With DFT (PBE), we obtain for the (10-10) surface plane of 2H-silicon carbide (space group P6_3mc, No. 186) (13.3 Å layer with hydrogen surface passivation) (remark: doubtful: it includes the strain energy of another functional's geometry) a surface energy referenced to the bulk and molecular H2 of -0.068 J/m^2.
With PET-OMAD-S (machine-learned potential), we obtain for the (11-20) surface plane of 2H-SiGe (11.9 Å layer with hydrogen surface passivation) a surface energy referenced to the bulk and molecular H2 of 0.230 J/m^2.
Calculations on the (001) surface plane of diamond-cubic germanium (space group Fd-3m, No. 227) (11.5 Å layer with hydrogen surface passivation) with SevenNet-0 (machine-learned potential) yield a surface energy referenced to the bulk and molecular H2 of 0.371 J/m^2.
Calculations on the (0001) surface plane of lonsdaleite (carbon) (8.3 Å layer with hydrogen surface passivation) with PET-OMat-S (machine-learned potential) yield a surface energy referenced to the bulk and molecular H2 of -1.127 J/m^2.
Calculations on the (111) surface plane of diamond cubic silicon (9.4 Å layer with hydrogen surface passivation) with DFT (LDA) yield a surface energy referenced to the bulk and molecular H2 of 0.051 J/m^2.
With DFT (PBEsol), we obtain for the (311) surface plane of α-tin (11.8 Å layer with hydrogen surface passivation) a surface energy referenced to the bulk and molecular H2 of 0.580 J/m^2.
With DFT (r2SCAN), we obtain for the (110) surface plane of SnSiGe2 (space group I-42d, No. 122) (6.3 Å layer with hydrogen surface passivation) a surface energy referenced to the bulk and molecular H2 of 0.331 J/m^2.